DFT results

Rh₃Ru₅ (space group No. 229), on the lattice of Ru5Co3 by HISS (remark: doubtful) => net spin moment 2.10 μB per atom
OsNa₂Cl₆ (space group No. 148), -1.5% biaxial strain in the (0001) plane, other dimensions held by r2SCAN+rVV10 => net spin moment 0.22 μB per atom
Ga₃Co₂ (space group No. 116), on the lattice of Co2Sn3 by GGA-PBEsol (remark: doubtful) => net spin moment 0.08 μB per atom
CoIr₃ (space group No. 139), -2% uniaxial strain along [001] by HSE12s => net spin moment 0.73 μB per atom